orthorhombic BaO4IBr (#41) | vdW-DF-C09 (remark: doubtful: it relaxed to a cell whose proportions differ from the given one's by over 8%) | largest normal-mode wavenumber at the simulation cell's Brillouin-zone center 666.2 cm⁻¹ | excess enthalpy over a mechanical mixture of Ccce BaO4Br2 and Ccce BaO4I2 0.404 meV per atom
triclinic Y2Cl2I3Br (#1) | HSE06+D3 | largest normal-mode wavenumber at the simulation cell's Brillouin-zone center 257.8 cm⁻¹ | excess enthalpy over a mechanical mixture of C2/m YClBr2 and C2/m YClI2 1.527 meV per atom
cubic K3TeF (#221) | r2SCAN meta-GGA | largest normal-mode wavenumber at the simulation cell's Brillouin-zone center 220.9 cm⁻¹
trigonal Hf3TaAl2 (#164) | PET-OMAD-S (machine-learned potential) | largest normal-mode wavenumber at the simulation cell's Brillouin-zone center 312.9 cm⁻¹